Computed values

amorphous HfO2 with 6.7 OH per nm², Hf(NO3)4 adsorbed on a full inhibitor layer of (dimethylamino)trimethylsilane (bound by SiMe3(NMe2) + H* → SiC3H9* + C2H7N; 2.5 per nm²), 1.19 nm² cell, gas at 10 Pa
functional: transition-state theory on r2SCAN+rVV10
remark: not checked against measurements; it binds more strongly between the inhibitors; one patch of a glass that a learned potential made; rates may be too high at low temperature; with estimated vibrations
log₁₀ of the equilibrium fractional surface coverage of the undissociated molecule at 250 °C, reactions excluded: -8.2